We ran PBEsol on HSE06 geometries on the zinc–fluorine complex (Zn$_{\mathrm{Ga}}$–F$_{\mathrm{N}}$) in α-GaN (charge 0, spin 1/2, about C1 symmetry, nucleus: N with 4 Ga at 1.94 to 1.96 Å, 1.96 Å from the atom with the most spin, the lower in isotropic coupling's size of 2 such) (remark: this charge is never the stable one) and found that its ¹⁴N isotropic hyperfine coupling constant is 24.4 MHz, its axial part b of the ¹⁴N hyperfine interaction (A∥ = a$_{iso}$ + 2b) is 2.37 MHz, its quadrupolar coupling constant C$_{Q}$ for nitrogen-14 is -0.23 MHz and its N↑ − N↓ in the atom's Voronoi cell is 0.056 electrons.
We ran DD-PBE0 on HSE06 geometries on the scandium–lithium complex (Sc$_{\mathrm{Al}}$–Li$_{\mathrm{Al}}$) in wurtzite AlN [#186] (charge -1, spin 1/2, about Cs symmetry, nucleus: N with 4 Al at 1.89 to 1.91 Å, 2.89 Å from the atom with the most spin, mean of 2 alike) and found that its ¹⁴N isotropic hyperfine coupling constant is 3.63 MHz, its axial part b of the ¹⁴N hyperfine interaction (A∥ = a$_{iso}$ + 2b) is 2.35 MHz, its quadrupolar coupling constant C$_{Q}$ for nitrogen-14 is -0.14 MHz and its N↑ − N↓ in the atom's Voronoi cell is 0.041 electrons.
We ran r2SCAN on HSE06 geometries on the hydrogen–carbon complex (H$_{\mathrm{i}}$–C$_{\mathrm{B}}$) in cubic BN (charge +1, spin 1/2, about C3v symmetry, nucleus: N with 1 C at 1.44 Å and 3 B at 1.57 to 1.62 Å, 1.44 Å from the atom with the most spin, mean of 3 alike) (remark: in a test radical the isotropic part was over 25% off the all-electron value) and found that its ¹⁴N isotropic hyperfine coupling constant is -1.35 MHz and its axial part b of the ¹⁴N hyperfine interaction (A∥ = a$_{iso}$ + 2b) is 2.44 MHz.